DFT results

Hg4 Se5 Zn1 (I-4)
functional: MACE-MPA-0 (machine-learned potential)
heat of formation: -0.31 eV/atom

Ca2 La1 Se6 Ta1 (R-3)
functional: PET-OMat-S (machine-learned potential)
heat of formation: -1.43 eV/atom